[HSE06] LiBaSeF (space group P4/nmm): heat of formation = -2.63 eV atom⁻¹